DFT results

r²SCAN run on tetragonal Fe2 Mg1 Pd9 in No. 139, I4/mmm-type order, 56% pairs of dissimilar atoms finished: computed bandgap = 0.00 eV
HSE06 run on tetragonal Mo1 Pd1 Ta1 Ti1 in No. 99, strained +4.5% in shear between [100] and [001] finished: computed bandgap = 0.00 eV
HLE17 run on triclinic C4 Cl4 S3 in No. 2 finished: computed bandgap = 2.25 eV
HSE06 run on rhombohedral ordered Hg0.4Cd0.6S0.8Te0.2 in No. 160, under biaxial strain of +0.75% in the (10-10) plane finished: computed bandgap = 0.00 eV